At the harmonic transition-state theory on rev-vdW-DF2 level, the reaction Co(iPr-dad)2* → Co(CH3CH(CH3)NCHCNCH(CH3)CH3)(iPr-dad)* + H* on Co/Si-terminated CoSi(100) precovered with 1.9 N(CH3)2 per nm² (1.56 nm² cell, iPr-dad: 1,4-diisopropyl-1,4-diazabutadiene) (remark: this method missed its lab check on clean surfaces' barriers; any barrier to entering the layer is left out; may be too fast, as any rise to the separated fragments isn't counted) shows a log10 of the reaction probability per collision from the gas (300 °C, if the layer doesn't block it) of -0.3.
According to r²SCAN+rVV10, atomic N adsorbed on bare amorphous HfO2 (coverage 0.84 per nm²) (remark: one small patch, and a learned potential made the glass; a bond of the surface opens) has a shortest bond from adsorbate N to surface Hf of 2.20 Å and a shortest bond from adsorbate N to surface O of 1.35 Å.